F on N's site with added H near the interface of Si3N4 on the polar faces of GaN, 3.2 Å into the GaN from interface 1, the Ga face, (0001), of GaN against Si3N4; HSE06 (remark: one site in one model; its depth differs with its charge); net spin polarization N↑ − N↓ in charge state +3 0.00 μ_B
Ga vacancy near the pseudomorphic Al0.5Ga0.5N/GaN(0001) interface, 4.1 Å into the Al0.5Ga0.5N from interface 1, the Ga face, (0001), of GaN against Al0.5Ga0.5N, at a site bonded to 4 N; HSE06 (remark: one site in one model); net spin polarization N↑ − N↓ in charge state -2 1 μ_B; R_min(N-N) across the vacancy (charge -2) 3.52 angstrom; maximum on-site spin moment from Hirshfeld partitioning, on N, charge state -2 0.73 μ_B
sulfur vacancy with an added fluorine atom near the interface of amorphous HfO2 deposited on monolayer WS2, 1.5 Å into the monolayer WS2 from interface 1; HSE06+D3(BJ) (remark: one site in one model; its depth differs with its charge); net spin polarization N↑ − N↓ in charge state -3 0.00 μ_B; shortest bond distance from the F atom, to a neighbouring Hf, charge state -3 1.925 angstrom; IAO atomic charge of F for the defect in charge state -3 -0.52 e
interstitial O near the Si(001)/Al2O3 interface, 7.7 Å into the Si from interface 2, the lower (001) face of Si against Al2O3, bonded to 2 Si at charge 0; HSE06 (remark: one site in one model); net spin polarization N↑ − N↓ in charge state 0 0.00 μ_B; shortest bond distance from the O atom, to a neighbouring Si, charge state 0 1.611 angstrom; IAO atomic charge of O for the defect in charge state 0 -0.92 e
As dangling bond (backed by two Ga and one In) with O in place of the As near the interface of Al2O3 on In0.5Ga0.5As(110), 0.6 Å into the In0.5Ga0.5As from interface 1, the upper (110) face of In0.5Ga0.5As against Al2O3; HSE06 (remark: one site in one model); net spin polarization N↑ − N↓ in charge state +1 1 μ_B; shortest bond distance from the O atom, to a neighbouring Ga, charge state +1 1.930 angstrom; IAO atomic charge of O for the defect in charge state +1 -0.77 e; maximum on-site spin moment from Hirshfeld partitioning, on As, charge state +1 0.71 μ_B
an O vacancy with added S near the interface of orthorhombic Hf0.5Zr0.5O2(100) on amorphous SiO2, 0.3 Å into the orthorhombic Hf0.5Zr0.5O2 from interface 1; HSE06 (remark: one site in one model); net spin polarization N↑ − N↓ in charge state -1 1 μ_B; shortest bond distance from the S atom, to a neighbouring Si, charge state -1 2.022 angstrom; IAO atomic charge of S for the defect in charge state -1 -0.40 e; maximum on-site spin moment from Hirshfeld partitioning, on Zr, charge state -1 0.67 μ_B
N vacancy with added F near the interface of h-BN on monolayer WSe2, 1.9 Å into the h-BN from interface 1; HSE06+D3(BJ) (remark: one site in one model); net spin polarization N↑ − N↓ in charge state +1 1 μ_B; shortest bond distance from the F atom, to a neighbouring B, charge state +1 1.507 angstrom; IAO atomic charge of F for the defect in charge state +1 -0.16 e; maximum on-site spin moment from Hirshfeld partitioning, on B, charge state +1 0.54 μ_B
an Al vacancy near the interface of Al2O3 on Al0.25Ga0.75N(0001), 3.4 Å into the Al0.25Ga0.75N from interface 1, the Ga face, (0001), of Al0.25Ga0.75N against Al2O3, at a site bonded to 4 N; HSE06 (remark: one site in one model; the defect moves or rebonds away from this site); net spin polarization N↑ − N↓ in charge state +3 0.00 μ_B; R_min(N-N) across the vacancy (charge +3) 1.13 angstrom
interstitial H near the interface of orthorhombic Hf0.5Zr0.5O2(100) on amorphous Al2O3, 6.4 Å into the orthorhombic Hf0.5Zr0.5O2 from interface 1, bonded to 1 O at charge +1, bonded to 1 Hf + 2 Zr at charge -1; HSE06 (remark: one site in one model); net spin polarization N↑ − N↓ in charge state +1 0.00 μ_B; shortest bond distance from the H atom, to a neighbouring O, charge state +1 0.970 angstrom; IAO atomic charge of H for the defect in charge state +1 0.36 e
Fe on Ga's site with added H near the interface of SiO2 on the polar faces of GaN, 3.2 Å into the GaN from interface 1, the Ga face, (0001), of GaN against SiO2; HSE06 (remark: one site in one model; its depth differs with its charge); net spin polarization N↑ − N↓ in charge state 0 4 μ_B; maximum on-site spin moment from Hirshfeld partitioning, on Fe, charge state 0 3.54 μ_B
Sn-on-In substitutional defect near the amorphous Al2O3/amorphous In3GaZn2O8 heterointerface, 2.4 Å into the amorphous In3GaZn2O8 from interface 1, at a site bonded to 5 O; HSE06 (remark: one site in one model); net spin polarization N↑ − N↓ in charge state +1 0.00 μ_B; shortest bond distance from the Sn atom, to a neighbouring O, charge state +1 1.951 angstrom; IAO atomic charge of Sn for the defect in charge state +1 1.71 e
V_O + F near the interface of amorphous Al2O3 on beta-Ga2O3(-201), 1.4 Å into the amorphous Al2O3 from interface 1; HSE06 (remark: one site in one model); net spin polarization N↑ − N↓ in charge state +1 0.00 μ_B; shortest bond distance from the F atom, to a neighbouring Al, charge state +1 1.861 angstrom; IAO atomic charge of F for the defect in charge state +1 -0.46 e
oxygen vacancy with 2 incorporated hydrogen atoms near the interface of amorphous HfO2 on amorphous SiO2, 2.0 Å into the amorphous HfO2 from interface 1; HSE06 (remark: one site in one model; the passivant doesn't stay bonded at the defect; the defect moves or rebonds away from this site); net spin polarization N↑ − N↓ in charge state +3 1 μ_B; maximum on-site spin moment from Hirshfeld partitioning, on Hf, charge state +3 0.35 μ_B
V_O plus 2 N replacing 2 neighboring O, near the a-HfO2/a-Al2O3 heterointerface, 0.1 Å into the amorphous Al2O3 from interface 1; HSE06 (remark: one site in one model; the defect moves or rebonds away from this site); net spin polarization N↑ − N↓ in charge state -2 0.00 μ_B
silicon vacancy close to the interface between a SiO2 overlayer and 4H-SiC(1-100), 0.2 Å into the 4H-SiC from interface 2, at a site bonded to 3 C + 1 O; HSE06 (remark: one site in one model); net spin polarization N↑ − N↓ in charge state -3 1 μ_B; R_min(C-C) across the vacancy (charge -3) 3.29 angstrom; maximum on-site spin moment from Hirshfeld partitioning, on C, charge state -3 0.54 μ_B
an O vacancy near the interface of amorphous La2O3 on amorphous SiO2, 3.1 Å into the amorphous La2O3 from interface 1, at a site bonded to 4 La; HSE06 (remark: one site in one model); net spin polarization N↑ − N↓ in charge state +2 0.00 μ_B; R_min(La-La) across the vacancy (charge +2) 4.10 angstrom
near-interfacial N_Si defect with H incorporated in Si3N4-on-Si(001), 2.1 Å into the Si from interface 1; HSE06 (remark: one site in one model; its depth differs with its charge); net spin polarization N↑ − N↓ in charge state -1 1 μ_B; maximum on-site spin moment from Hirshfeld partitioning, on Si, charge state -1 0.46 μ_B
a Si dangling bond (backed by three Si) with N in place of the Si near the interface of Si2N2O on Si(001), 1.0 Å into the Si from interface 2; HSE06 (remark: one site in one model); net spin polarization N↑ − N↓ in charge state 0 0.00 μ_B; shortest bond distance from the N atom, to a neighbouring Si, charge state 0 1.871 angstrom; IAO atomic charge of N for the defect in charge state 0 -0.94 e
interstitial B near the interface of HfO2/SiO2 on Si(001) (model 2), 0.0 Å into the amorphous SiO2 from interface 3, the second interface of SiO2 with HfO2, bonded to 2 O at charge +3, bonded to 2 Hf + 1 O at charge -1; HSE06 (remark: one site in one model); net spin polarization N↑ − N↓ in charge state 0 1 μ_B; shortest bond distance from the B atom, to a neighbouring O, charge state 0 1.334 angstrom; IAO atomic charge of B for the defect in charge state 0 -0.14 e; maximum on-site spin moment from Hirshfeld partitioning, on B, charge state 0 0.40 μ_B
V_N–F pair near the Al2O3/GaN(0001) heterointerface, 0.9 Å into the GaN from interface 2, the N face, (000-1), of GaN against Al2O3; HSE06 (remark: one site in one model); net spin polarization N↑ − N↓ in charge state +2 0.00 μ_B; shortest bond distance from the F atom, to a neighbouring Ga, charge state +2 2.106 angstrom; IAO atomic charge of F for the defect in charge state +2 -0.44 e
an extra Co atom in silicon-rich hydrogenated amorphous silicon nitride (SiN:H) with 13% H, charge 0, mean over cells; r2SCAN (remark: the glass is a bond-switching model); net spin moment at the start of migration 2 μ_B; distance from Co to its nearest atom at the start of migration 1.75 angstrom; E_strain of the glass (initial state of migration) 2.01 eV
N on Si's site near the interface of pseudomorphic Si0.75Ge0.25 on Si(001), 2.4 Å into the Si from interface 1, at a site bonded to 4 Si; HSE06 (remark: one site in one model); net spin polarization N↑ − N↓ in charge state 0 1 μ_B; shortest bond distance from the N atom, to a neighbouring Si, charge state 0 1.832 angstrom; IAO atomic charge of N for the defect in charge state 0 -0.96 e; maximum on-site spin moment from Hirshfeld partitioning, on Si, charge state 0 0.48 μ_B
hydrogen interstitial near the heterointerface of an amorphous Al2O3 film on amorphous SiO2, 3.0 Å into the amorphous Al2O3 from interface 1, bonded to 1 O at charge +1, bonded to 2 Al at charge -1; HSE06 (remark: one site in one model); net spin polarization N↑ − N↓ in charge state -1 0.00 μ_B; shortest bond distance from the H atom, to a neighbouring Al, charge state -1 1.752 angstrom; IAO atomic charge of H for the defect in charge state -1 -0.25 e
C dangling bond with three C back-bonds near the SiO2-on-diamond(111) interface, 0.9 Å into the diamond from interface 1; HSE06 (remark: one site in one model); net spin polarization N↑ − N↓ in charge state -1 0.00 μ_B; d_min of the C atom (bond to C, q = -1) 1.495 angstrom; IAO atomic charge of C for the defect in charge state -1 -0.45 e
O vacancy with added NH near the interface of SiO2 on Si(001) (model 2), 0.8 Å into the Si from interface 1; HSE06 (remark: one site in one model); net spin polarization N↑ − N↓ in charge state 0 0.00 μ_B
interstitial O near the Si(001)/HfO2 interface, 7.1 Å into the amorphous HfO2 from interface 2, the lower (001) face of Si against HfO2, bonded to 2 Hf + 1 O at charge 0, bonded to 3 Hf at charge -2; HSE06 (remark: one site in one model); net spin polarization N↑ − N↓ in charge state 0 0.00 μ_B; d_min of the O atom (bond to O, q = 0) 1.417 angstrom; IAO atomic charge of O for the defect in charge state 0 -0.39 e
defect complex of an oxygen vacancy and an added nitrogen atom near the a-ZrO2/a-SiO2 heterointerface, 0.3 Å into the amorphous ZrO2 from interface 1; HSE06 (remark: one site in one model); net spin polarization N↑ − N↓ in charge state 0 1 μ_B; shortest bond distance from the N atom, to a neighbouring Si, charge state 0 1.719 angstrom; IAO atomic charge of N for the defect in charge state 0 -0.78 e; maximum on-site spin moment from Hirshfeld partitioning, on N, charge state 0 0.76 μ_B
interstitial O defect in the near-interface region of an amorphous Al2O3/bixbyite In2O3(001) stack, 2.7 Å into the amorphous Al2O3 from interface 2, bonded to 1 Al + 1 In + 1 O at charge +2, bonded to 2 Al + 2 In at charge -2; HSE06 (remark: one site in one model; its depth differs with its charge); net spin polarization N↑ − N↓ in charge state +2 0.00 μ_B; d_min of the O atom (bond to O, q = +2) 1.451 angstrom; IAO atomic charge of O for the defect in charge state +2 -0.43 e
regular Si-Si bond + F, near the SiO2/Si0.5Ge0.5(001) interface (Si0.5Ge0.5 strained to Si), 1.6 Å into the Si0.5Ge0.5 from interface 1; HSE06 (remark: one site in one model); net spin polarization N↑ − N↓ in charge state +1 0.00 μ_B; shortest bond distance from the F atom, to a neighbouring Si, charge state +1 1.788 angstrom; IAO atomic charge of F for the defect in charge state +1 -0.47 e
O dangling bond (backed by one Ge) with F in place of the O near the interface of GeO2 on Ge(001), 5.0 Å into the amorphous GeO2 from interface 2; HSE06 (remark: one site in one model); net spin polarization N↑ − N↓ in charge state 0 0.00 μ_B; shortest bond distance from the F atom, to a neighbouring Ge, charge state 0 1.704 angstrom; IAO atomic charge of F for the defect in charge state 0 -0.52 e
defect complex of an oxygen vacancy and an added nitrogen atom near the a-HfO2/a-InGa3Zn2O8 heterointerface, 1.4 Å into the amorphous InGa3Zn2O8 from interface 1; HSE06 (remark: one site in one model; the passivant doesn't stay bonded at the defect; its depth differs with its charge); net spin polarization N↑ − N↓ in charge state +4 1 μ_B; shortest bond distance from the N atom, to a neighbouring O, charge state +4 1.160 angstrom; IAO atomic charge of N for the defect in charge state +4 0.13 e; maximum on-site spin moment from Hirshfeld partitioning, on N, charge state +4 0.61 μ_B
P vacancy near the interface of Al2O3 on InP(001) with In surface termination, 2.0 Å into the InP from interface 1, the upper cation-terminated (001) face of InP against Al2O3, at a site bonded to 4 In; HSE06 (remark: one site in one model); net spin polarization N↑ − N↓ in charge state -1 0.00 μ_B; R_min(In-In) across the vacancy (charge -1) 2.81 angstrom